1. monoclinic HfO2 (P2_1/c, #14), lithium incorporated on the hafnium sublattice, total magnetic moment 0 μB for q = -1 and 1 μB for q = -2, metastable configuration at q = -2: DD-r2SCAN (remark: one charge is never the lowest (negative U); the host also self-traps holes; such values missed their lab check) Franck-Condon photoionization energy for hole release from charge -1 6.54 eV
2. beta-N4Si3, complex formed by carbon incorporated on the silicon sublattice and hydrogen at an interstitial site, total magnetic moment 1 μB for q = -2 and 0 μB for q = -3, metastable configuration at q = -2: r²SCAN (remark: one charge is never the lowest (negative U); such energies were too low in their lab check) Franck-Condon photoionization energy for electron release from charge -3 3.55 eV, vertical PL energy, valence band hole captured by the defect at q = -3 1.44 eV
3. GaInO4Zn (P2/m, #10), complex formed by magnesium incorporated on the zinc sublattice and an oxygen vacancy defect, cation-ordered structure, O site coordinated by 3 In + 1 Zn, average distance 2.12 Å, total magnetic moment 1 μB for q = +1 and 0 μB for q = 0, metastable configuration for q = 0: DD-r2SCAN (remark: one charge is never the lowest (negative U); the pair isn't bound at some charges; such values missed their lab check) Franck-Condon photoionization energy for electron release from charge 0 1.90 eV, vertical PL energy, valence band hole captured by the defect at q = 0 2.18 eV, Franck-Condon photoionization energy for hole release from charge +1 4.07 eV
4. wurtzite GaN, complex formed by tin incorporated on the gallium sublattice and a nitrogen vacancy defect, total spin moment of 1 μB in the +1 charge state and 0 μB in the 0 charge state: HSE06 (remark: such energies were too low in their lab check) Franck-Condon photoionization energy for electron release from charge 0 1.40 eV, vertical PL energy, valence band hole captured by the defect at q = 0 1.82 eV